With SevenNet-l3i5 (machine-learned potential), we obtain for ZnSiO3 (R32) (-0.5% (0001) biaxial strain) an energy relative to the unstrained structure of 0.644 meV atom⁻¹ and a mean in-plane stress (negative in compression) of -2.255 GPa.
Calculations on TlAgPtF6 (P312) with r2SCAN meta-GGA yield an average electron effective mass of 1.53 m_0.
With PBE0, we obtain for Pb6SSeTe4 (Cm) (-2% (100) biaxial strain) a calculated electronic band gap of 1.50 eV.
Calculations on WMoP2Sb2 (Cm) (-1.2% (001) biaxial strain) with MACE-MPA-0 (machine-learned potential) yield a volume of 17.6 A^3/atom.
With r2SCAN meta-GGA, we obtain for CaPdCuGa2 (I-4m2) (2.5 GPa) a calculated electronic band gap of 0.00 eV.
With MN15-L, we obtain for TiIr (P4/mmm) (+1.6% strain applied along the [110] axis) a density of electronic states g(E) within roughly 0.2 eV on either side of the Fermi level of 0.921 states/eV per atom and a Fermi velocity averaged over the Fermi surface of 4.387 10⁵ m/s.
Calculations on FeCoNi5 (R3m) with r2SCAN meta-GGA yield a volume of 10.7 A^3/atom.
Calculations on VWB4 (Pmma) with PBEsol+DMFT yield a max. long-lived d moment (PM state) of 0.214 μ_B, a maximum short-time (τ = 0) d-shell moment of 1.799 μ_B and a quasiparticle mass enhancement of 1.153.
With rev-vdW-DF2, we obtain for CoI3 (C2/m) (+1.6% strain applied along the [010] axis) a calculated electronic band gap of 0.50 eV.
With DFT (PBEsol), we obtain for AgInSb (R3m) (remark: doubtful: it relaxed to a cell whose proportions differ from the given one's by over 8%) a density of electronic states g(E) within roughly 0.2 eV on either side of the Fermi level of 0.415 states/eV per atom and a Fermi velocity averaged over the Fermi surface of 10.42 10⁵ m/s.
With DFT (PBEsol), we obtain for Mg2Ta2O7 (C2/m) a directionally averaged hole effective mass (harmonic mean) of 1.586 m_0, a shear modulus (VRH average) of 29.65 GPa, an E_VRH of 81.56 GPa, a ν_H of 0.375 and an isotropic aggregate V_P of 5.050 km s⁻¹.
With r2SCAN meta-GGA, we obtain for Ba2AgNiSb2 (P-6m2) a polycrystalline transverse sound velocity of 1.964 km s⁻¹ and a θ_D from elastic constants of 209.4 K.